DFT results

## Li2PbCrO4 in I-42m
r2SCAN results
ΔE_f: -1.92 eV per atom

## HfPt2 in I4/mmm
r²SCAN+rVV10 results
density of electronic states g(E) within roughly 0.2 eV on either side of the Fermi level: 0.508 states/eV per atom
mean Fermi velocity ⟨v_F⟩: 4.639 10⁵ m/s

## Pb2CdBeS4 in P3m1
HSE06 results
m_e*: 0.90 m0

## TiRu8 in I4/mmm
PET-MAD-S 1.6 (machine-learned potential) results
bulk elastic modulus: 244 GPa

## Rb2CoF4 in I4/mmm, -2% [110] uniaxial strain
PBEsol results
density of electronic states g(E) within roughly 0.2 eV on either side of the Fermi level: 0.729 states/eV per atom
degree of spin polarisation around E_F: -99.99 %
maximum spin magnetic moment on a single atom: 2.671 μB
E_strain: 1.591 meV atom⁻¹
uniaxial stress (tension positive): -1.434 GPa

## Sr2RuPd3Ga4 in P-4m2
r2SCAN results
density of electronic states g(E) within roughly 0.2 eV on either side of the Fermi level: 0.418 states/eV per atom

## Ti2SiN in R-3m
PBEsol results
Debye temperature (elastic): 485.9 K

## C7H4I2Se in P2_1/m
rVV10 results
lowest optical phonon frequency at Γ (imaginary shown as negative): 16.46 cm-1

## MgPb2SnTe4 in P2/m
r2SCAN results
ΔE_f: -0.55 eV per atom

## AgScSeTe in R3m
LDA results
volume: 23.6 Å^3/atom

## Hf3TiAu6 in Amm2
r2SCAN results
density: 15.95 g/cm3
average nearest-neighbor distance ⟨d_NN⟩: 2.851 Å
lattice parameter a: 4.941 Å
unit-cell parameter b: 4.942 Å
unit cell dimension c: 15.05 Å
average distance from the Au site to its 10 nearest neighbors: 2.912 Å

## Co4Pd3Ir in Immm
MACE-MPA-0 (machine-learned potential) results
volume: 13.2 Å^3/atom

## Mn6NO in R-3
PBEsol results
remark: not the ground state; doubtful
calculated band gap E_g: 0.00 eV

## NiCu4Ag4 in I4/mmm
PET-OMat-S (machine-learned potential) results
volume: 14.4 Å^3/atom

## ordered RaSrSi0.5Ge0.5 in P-4m2, with the lattice vectors of Ba2Sr2SiGe
PET-MAD-S 1.6 (machine-learned potential) results
c44: 9.15 GPa
Poisson's ratio (Voigt–Reuss–Hill average): 0.311
longitudinal acoustic velocity (polycrystalline average): 3.209 km s⁻¹
polycrystalline transverse sound velocity: 1.679 km s⁻¹
Debye temperature (elastic): 163.9 K

## CrNi2Te4 in C2/m
AM05 results
magnetization M: 0.34 μB per atom

## RaTiF6 in R-3m
r2SCAN results
m_e*: 5.24 m0

## ZrMnZn3Hg in R3m
AM05 results
magnetization M: 0.20 μB per atom

## RuPt2AgAl4 in Pmmm
MACE-MPA-0 (machine-learned potential) results
G_Hill: 44.95 GPa
modulus of elasticity (Hill average): 124.0 GPa
Poisson's ratio (Voigt–Reuss–Hill average): 0.379
longitudinal acoustic velocity (polycrystalline average): 4.784 km s⁻¹
polycrystalline transverse sound velocity: 2.113 km s⁻¹
Debye temperature (elastic): 290.7 K

## AgGa2S3Br in Cm
HSE06 results
calculated E_g^dir: 2.535 eV

## Sn3Te4 in R-3m
rev-vdW-DF2 results
ΔE_f: -0.24 eV per atom

## kaliochalcite (KH3Cu2S2O10)
SevenNet-0 (machine-learned potential) results
G_Hill: 22.90 GPa
modulus of elasticity (Hill average): 57.79 GPa
Poisson's ratio (Voigt–Reuss–Hill average): 0.262
longitudinal acoustic velocity (polycrystalline average): 4.665 km s⁻¹
polycrystalline transverse sound velocity: 2.650 km s⁻¹
Debye temperature (elastic): 392.9 K

## ordered ZnHf0.5Zr0.5N2 in P2/m
PBEsol results
volume: 11.0 Å^3/atom

## β-MoB2 in R-3m
OFR2 results
remark: doubtful: it includes the strain energy of another functional's geometry
ΔE_f: -0.44 eV per atom
experimental value: MoB2 (phase not stated): formation enthalpy = -23 kcal/mol (298 K)